Simulation summary

Compound; Space group; Case; Theory; Mean NN distance [Å]; Minimum distance from As to its nearest neighbors [Å]; Longest As–neighbour distance in the first coordination sphere [Å]
Ga4P2AsSb; I-4, no. 82; +1.6% biaxial strain in (110), no Poisson relaxation; PBEsol; 2.429; 2.490; 2.506